Computed values

formula; case; theory; center–ligand internuclear distance R(Bi–N) [angstrom]; angle between two Bi–N bonds [°]
gaseous Bi(NMe2)2⁺; singlet, cation of: bis(dimethylamido)bismuth; ωB97X-D3(BJ); 2.031; 102